formula & space group & system & method & remark & result \\
\hline
yttrium nickel germanide YNiGe & No. 62 & substitutional Ta impurity at the Y site (Ta$_{Y}$), site fraction 1/8 & PBEsol & - & substitutional energy 1.72 eV \\
(100)-oriented lithium orthoniobate surface & No. 139 & 10.2-Å-thick slab & r²SCAN+D3(BJ) & - & γ$_{surf}$ 0.94 J/m^2 \\
Ti2CoIn & C2/m & - & LDA & - & electronic DOS in a window of about ±0.2 eV centered on the Fermi energy 0.890 states/eV per atom \\
Mg5Pt3 & P-1 & neutral Pt vacancy (8-fold site), 32-atom cell, Pt-rich & PET-OMat-S (machine-learned potential) & - & energy of formation 1.93 eV \\
Sc$_{4}$ZrRh intermetallic & No. 12 & - & r2SCAN & - & minimum interatomic distance 2.663 angstrom \\
InAl$_{2}$N$_{2}$As & No. 8 & neutral Al vacancy defect (v$_{Al}$) (site 1 of 4), pure-element reservoirs, 36-atom supercell & PBEsol & doubtful: a label or description may not fit the structure that was computed & energy of formation 2.39 eV \\
(100)-oriented GaB$_{2}$P$_{3}$ surface & No. 44 & 6.7-Å-thick slab & N12 & - & ionization potential (IP) 5.26 eV \\
silver mercury indium telluride AgHg$_{2}$InTe$_{4}$ & No. 121 & substitutional Bi impurity at the Te site (Bi$_{Te}$), site fraction 1/16 & GAM & doubtful: it includes the strain energy of another functional's geometry & substitutional energy 1.19 eV \\
rubidium copper oxide RbCuO$_{2}$ & No. 63 & (100) facet, 12.1-Å-thick slab & r2SCAN & - & electron affinity (EA) 3.05 eV \\
ordered In$_{0.125}$Ga$_{0.875}$P$_{0.875}$As$_{0.125}$ & No. 8 & - & PBEsol & - & calculated widest gap in the density of states around E$_{F}$ 1.327 eV; calculated E$_{gap}$ (HOMO-LUMO) 1.327 eV \\
thortveitite-type calcium pyroarsenate & - & substitutional Ge impurity at the As site (Ge$_{As}$), site fraction 1/6 & DD-RSH-CAM & - & calculated E$_{gap}$ (HOMO-LUMO) 5.838 eV; M$_{tot}$ per cell 1 Bohr magnetons; highest spin moment of any atom 0.820 Bohr magnetons \\
NbS3-I & P-1 & Mo substituting for Nb (site 1 of 2), 1 in 8 & rVV10 & - & substitutional energy 1.76 eV \\
Fe$_{2}$Ni$_{3}$ intermetallic & No. 12 & - & MEAM (force field) & - & mean atomic volume 11.4 A^3/atom \\
lithium barium arsenide Li$_{2}$BaAs$_{2}$ & No. 139 & (100) facet, 13.5-Å-thick slab & HSE06 & - & ionization potential (IP) 3.07 eV \\
Zr4PtSi & P4/mcc & Ta substituting for Zr, 12.5% Ta & r²SCAN+SOC & - & electronic DOS in a window of about ±0.4 eV centered on the Fermi energy 0.814 states/eV per atom \\
MgIn2As2 & - & (10-10) film, about 10 Å thick (on the ordered crystal's own axes) & r2SCAN & - & vacuum work function 4.96 eV \\
(110)-oriented CsCl-type ScAg surface & - & 7.2-Å-thick slab & PBEsol & - & vacuum work function 3.59 eV \\
BaCuGa2 & Cmcm & (001) surface, 3.5 Å film & EV93 & - & vacuum work function 3.22 eV \\
Ru$_{2}$Ir$_{2}$Co$_{3}$ intermetallic & No. 8 & - & r2SCAN & - & electronic DOS in a window of about ±0.4 eV centered on the Fermi energy 1.011 states/eV per atom; near-E$_{F}$ spin polarization -29.73 %; highest spin moment of any atom 1.994 Bohr magnetons \\
Hf$_{3}$PdNi$_{2}$Al$_{3}$ intermetallic & No. 189 & substitutional Co impurity at the Ni site (Co$_{Ni}$), 16.7% Co doping & r²SCAN+SOC & - & electronic DOS in a window of about ±0.4 eV centered on the Fermi energy 0.399 states/eV per atom \\
CoNiCu$_{2}$ intermetallic & No. 160 & (11$\bar{2}$0) facet, 3.7-Å-thick slab & HISS & - & magnetic moment per atom 0.78 μB per atom \\
Cu$_{5}$Hg$_{2}$Al intermetallic & No. 69 & - & PBEsol & - & mean atomic volume 14.0 A^3/atom \\
KMnSbI$_{6}$ & No. 149 & - & r²SCAN+rVV10 & - & magnetic moment per atom 0.56 μB per atom \\
zirconia & No. 29 & substitutional Y impurity at the Zr site (Y$_{Zr}$), site fraction 1/8 & r2SCAN & - & M$_{tot}$ per cell 1 Bohr magnetons; highest spin moment of any atom 0.413 Bohr magnetons \\